Simulation summary

compound & case & theory & remark & initial-state O 1s binding-energy shift (relative to its element's mean in the defect-free film) [eV] & initial-state O 1s binding-energy shift (relative to the same atom without the defect) [eV] \\
\hline
melt-quenched amorphous InGaZnO$_4$ (quench rate 270 K/ps) & O atom (bonded to 1 Ga and 3 Zn; 3.44 Å from the defect) at interstitial H (charge +1; as a hydroxyl; nearest metals Zn at 2.2 Å, Ga at 2.4 Å, Zn at 2.6 Å, Zn at 2.7 Å and In at 2.7 Å) & r²SCAN & not checked against measurements; a learned potential made the glass; without the cell's charged background, about 0.2 eV higher per unit of positive charge; with the core hole its sign may differ & -0.15 & -0.30 \\